Simulation summary

## β-Si3N4, complex of a C-on-Si substitution and a Ge-on-Si substitution, total magnetic moment 1 μB for q = +1 and 0 μB for q = 0, metastable configuration at q = 0
HISS results
remark: from an extrapolated curve; such values missed their lab check
reorganization energy in charge state +1, from the optimized geometry of charge state 0: 1.69 eV

## an O vacancy near the interface of amorphous HfO2 on monolayer WSe2, 3.2 Å into the amorphous HfO2 from interface 1, at a site bonded to 3 Hf
HISS results
remark: one site in one model; a nearby site is lower; a lower state of another sort isn't counted; the defect moves or rebonds away from this site; a lower structure may be missing; the same calculation in HSE06 missed its lab check
effective Hubbard correlation energy U of the defect at charge +1: 0.41 eV

## amorphous oxide with a metal composition of In:Ga:Zn = 5:1:6, In atom (bonded to 6 O; 3.49 Å from the defect) at an O vacancy with one H 2.0 Å away (charge -1; as H on metal; the missing O was bonded to 1 In, 1 Ga and 1 Zn; the metals nearest to the vacant site are Zn at 1.6 Å, Ga at 1.7 Å, In at 2.3 Å, Zn at 3.4 Å and In at 3.4 Å)
DFT-r2SCAN results
remark: not checked against measurements; a learned potential made the glass; it may ionize in a larger cell; metals trap two of the electrons, and in HSE06 such forms are almost never as stable as charge +1; without the cell's charged background, about 0.2 eV higher per unit of positive charge; with the core hole its sign may differ
initial-state In 1s binding energy relative to the average for indium in the defect-free film: -0.37 eV
initial-state chemical shift of the In 1s XPS binding energy from the same atom's defect-free value: -0.16 eV

## W-for-Ni substitution at the Σ9 (221)[1-10] STGB of CsCl-type NiAl, one solute per 0.74 nm² of boundary area
DFT-r2SCAN results
remark: not checked against measurements; the cut leaves faces that lie above the crystal's plain ones
free-surface minus interface segregation energy per solute atom (Rice-Wang, negative = embrittling), with the solute at its as-cleaved surface site: 0.76 eV
ΔW_sep per unit area, no solute redistribution after cleavage: 0.16 J/m²
FS segregation energy of the solute from a substitutional site in bulk NiAl, solute remaining at the site exposed by cleavage (negative = bound): -0.03 eV

## As2Se3 [C2/m], B-on-Se substitution, Wyckoff position 4i, 3-fold coordinated by As at 2.64 Å on average, Δμ_i = 0 for all elements (elemental references)
r2SCAN+rVV10 with HSE06 band edges results
remark: a lower state may be missing; not checked against measurements
formation energy with the Fermi level at midgap: 1.71 eV
ground-state defect charge for E_F − E_V = E_g/2: 1 e

## amorphous In-Ga-O with In:Ga = 1:5, O atom (bonded to 2 Ga; 3.01 Å from the defect) at interstitial H (charge -1; as H on metal; nearest metals Ga at 1.9 Å, In at 1.9 Å, Ga at 3.0 Å, Ga at 3.2 Å and Ga at 3.5 Å)
DFT-r2SCAN results
remark: such values missed their lab check; a learned potential made the glass; usually not the lowest form at this charge
¹⁷O quadrupole coupling constant (C_Q): 5.08 MHz
EFG asymmetry parameter η: 0.66

## polar orthorhombic ZrO2 (space group Pca2_1) with 12.5% of the cations replaced by Sc and 6.25% by Mo, mechanically free, single SQS configuration Zr26Sc4Mo2O64, uniform polarization flip, spacer layers turn polar and polar layers turn into spacers
r2SCAN+rVV10 results
remark: this method missed its lab check; another path to the same state is lower; real films switch at far lower fields
intrinsic coercive field from the maximum slope of the switching path, forward: 10.5 MV/cm
ideal coercive field from the steepest point of the switching energy profile, backward: 12.5 MV/cm

## amorphous In-Ga oxide (In:Ga = 1:1), In atom (bonded to 5 O; to 6 O without the defect; 2.31 Å from the defect) at an O vacancy holding one H (charge +1; as H on metal; the missing O was bonded to 1 In and 2 Ga; nearest metals Ga at 1.9 Å, In at 2.3 Å, Ga at 2.8 Å, In at 3.5 Å and In at 3.6 Å)
DFT-r2SCAN results
remark: such values missed their lab check, which had only other elements; a learned potential made the glass
¹¹⁵In NQCC (C_Q): 357 MHz
EFG asymmetry parameter η: 0.36

## gaseous CMe4, name: neopentane
binary-encounter-Bethe (BEB) theory on G0W0 levels//ωB97X-D3(BJ) results
remark: this method missed its lab check
peak electron-impact TICS: 15.0 Å²

## diamond cubic Si [Fd-3m], complex of a substitutional Al dopant and a substitutional Al dopant, total magnetic moment 1 μB for q = -1 and 0 μB for q = -2
DD-r2SCAN results
remark: the pair isn't bound at some charges
configuration coordinate displacement ΔQ for the -1/-2 transition: 1.30 amu^½ Å
max. atomic displacement, -1/-2: 0.09 angstrom

## unpassivated IrO2(110) surface, etch step *OH + *OH → *O + H2O(g) (H2O forming from OH and a neighbouring OH; once the site has reacted with 2 HCl), periodic surface cell, 1.20 nm² in area
r2SCAN+rVV10 results
remark: not checked against measurements; a better way to the gas may need less; a structure isn't fully relaxed; its electronic state is in doubt
E_des(product): 2.37 eV

## theta-Al2O3, Si-on-Al substitution, charge 0, spin 1/2, on the Al site with 4 O at a mean 1.77 Å, about C1 symmetry, nucleus: Al with 6 O at 1.82 to 2.01 Å, 3.28 Å from the atom with the most spin
DD-PBE0 on HSE06 geometries results
remark: this charge is never the stable one; the isotropic part lacks core polarization
a_iso(²⁷Al): 78.2 MHz
²⁷Al anisotropic hyperfine constant b (A∥ = a + 2b): 3.75 MHz